| crystal | system | theory | remark | EB(Ta 4f7/2) (EF = 0, calibrated to one experimental line) [eV] |
|---|---|---|---|---|
| bare cubic TaN(100), distorted | surface Ta atom (bonded to 5 N, and to O of the adsorbate; 0.6 Å below the adsorbate-free surface's top heavy atom) beside reacted CO (turned into CNO (with N from the slab, on Ta)), coverage 0.65 per nm² | PBEsol ΔSCF on r²SCAN+rVV10 geometries | its lab check passed, but had no case like this; the thin slab distorts; the surface is metastable, as it has a lower form; includes a rearrangement of the slab; the slab is probably too thin, so it may be 0.4 eV off; its calibration, in a metal, may not carry over; other products may be lower | 23.80 |